At the r2SCAN level, CaSc<sub>3</sub>(BO<sub>3</sub>)<sub>4</sub> [R32, no. 155] shows a mean Bader charge (Ca) of 1.68 e, a mean Bader charge (Sc) of 2.18 e, a mean Bader charge (B) of 2.43 e and a mean Bader charge (O) of -1.49 e.
According to r2SCAN, Ti<sub>2</sub>FeAl<sub>2</sub> [I4<sub>1</sub>/amd, no. 141] has a mean Bader charge (Ti) of 1.14 e, a mean Bader charge (Fe) of -2.78 e and a mean Bader charge (Al) of 0.25 e.
According to r2SCAN, Hf<sub>2</sub>MnRu [Fm-3m, no. 225] has a mean Bader charge (Hf) of 1.35 e, a mean Bader charge (Mn) of -0.67 e and a mean Bader charge (Ru) of -2.03 e.
According to r2SCAN+rVV10, Fr<sub>2</sub>NaMnAs<sub>2</sub> [Ibam, no. 72] has a mean Bader charge (Fr) of 0.66 e, a mean Bader charge (Na) of 0.79 e, a mean Bader charge (Mn) of 0.83 e and a mean Bader charge (As) of -1.47 e.
According to r2SCAN, Mn<sub>2</sub>FeCoP<sub>2</sub> [Pmc2<sub>1</sub>, no. 26] has a mean Bader charge (Mn) of 0.87 e, a mean Bader charge (Fe) of 0.16 e, a mean Bader charge (Co) of -0.06 e and a mean Bader charge (P) of -0.92 e.
According to r2SCAN, La5Al2As [I4/mcm] has a mean Bader charge (La) of 0.95 e, a mean Bader charge (Al) of -1.47 e and a mean Bader charge (As) of -1.79 e.
At the r2SCAN level, Mg2Ni9P3 [C2/c] shows a mean Bader charge (Mg) of 1.63 e, a mean Bader charge (Ni) of -0.18 e and a mean Bader charge (P) of -0.56 e.
At the r2SCAN level, Cu<sub>3</sub>V(PO<sub>4</sub>)<sub>4</sub> [Pm, no. 6] shows a mean Bader charge (Cu) of 1.43 e, a mean Bader charge (V) of 2.37 e, a mean Bader charge (P) of 3.86 e and a mean Bader charge (O) of -1.38 e.
At the r2SCAN level, CuSeF [P2/m] shows a mean Bader charge (Cu) of 0.89 e, a mean Bader charge (Se) of -0.14 e and a mean Bader charge (F) of -0.75 e.
According to r2SCAN, Y3Ir9Sn3Si2 [P-62m] has a mean Bader charge (Y) of 1.81 e, a mean Bader charge (Ir) of -1.14 e, a mean Bader charge (Sn) of 0.81 e and a mean Bader charge (Si) of 1.22 e.
At the r2SCAN level, Rb3La2YO6 [C2/m] shows a mean Bader charge (Rb) of 0.80 e, a mean Bader charge (La) of 2.05 e, a mean Bader charge (Y) of 2.17 e and a mean Bader charge (O) of -1.45 e.
At the r2SCAN level, SiO2 [Cmcm] shows a mean Bader charge (Si) of 3.38 e and a mean Bader charge (O) of -1.69 e.
At the r2SCAN+rVV10 level, Ba<sub>11</sub>Cd<sub>6</sub>Sb<sub>12</sub> [C2/m, no. 12] shows a mean Bader charge (Ba) of 1.30 e, a mean Bader charge (Cd) of 0.14 e and a mean Bader charge (Sb) of -1.26 e.
According to r2SCAN+rVV10, Li(O<sub>2</sub>)<sub>4</sub> [P2/m, no. 10] has a mean Bader charge (Li) of 0.91 e and a mean Bader charge (O) of -0.11 e.
According to r2SCAN, CrPd<sub>8</sub>Au<sub>2</sub> [C2/m, no. 12] has a mean Bader charge (Cr) of 1.07 e, a mean Bader charge (Pd) of -0.10 e and a mean Bader charge (Au) of -0.14 e.
According to r2SCAN, Ni<sub>6</sub>Pt<sub>5</sub>Ge [Immm, no. 71] has a mean Bader charge (Ni) of 0.34 e, a mean Bader charge (Pt) of -0.50 e and a mean Bader charge (Ge) of 0.46 e.